alpha-Al2O3 (R-3c), Mg on Al's site next to Zn on Al's site, charge +1, spin 3/2, about C1 symmetry, nucleus: O with 3 Al at 1.87 to 2.06 Å and 1 Mg at 2.33 Å, with the most spin; r2SCAN on HSE06 geometries; C<sub>Q</sub>(¹⁷O) -9.63 MHz; ∫(ρ↑ − ρ↓) dV over the atom's Voronoi cell 0.594 electrons
restructured bare (001) surface of monoclinic ZrO<sub>2</sub> following uptake of 11.2 HF per nm², removal of one surface atom as ZrF4(g), 1.07 nm² cell; HSE06//r2SCAN+rVV10 (remark: not checked against measurements; a rebuilt layer, which a real surface needn't reach; an upper bound); minimum removal energy over the sites sampled, any ligands coming from the surface 3.95 eV
aqueous-phase hydrolysis of the Ge-Si linkage by H<sub>3</sub>O⁺ in the GeH(OH)<sub>2</sub>-SiH<sub>3</sub> cluster representing SiGe, 3 further explicit waters, etchant at 1 mol/L, dissociative path; ωB97M-V/SMD//B3LYP-D4 (remark: this method missed its lab check; no saddle was found, so a constrained structure stands in for it; probably too high, as the hydronium must stay beside the bond); Gibbs free energy of TS2 (Ge–O bond formation) relative to the separated reactants at 25 °C 141.8 kJ/mol
O vacancy near the interface of SiO<sub>2</sub> on a Si<sub>0.75</sub>Ge<sub>0.25</sub>(110) layer strained to the Si lattice, 2.4 Å into the amorphous SiO2 from interface 1, at a site bonded to 2 Si; HISS (remark: one site in one model; one charge is only metastable; not converged with the cell's size; the same calculation in HSE06 missed its lab check); E<sub>t</sub> − E<sub>v</sub> (+2/0), Si<sub>0.75</sub>Ge<sub>0.25</sub> -1.06 eV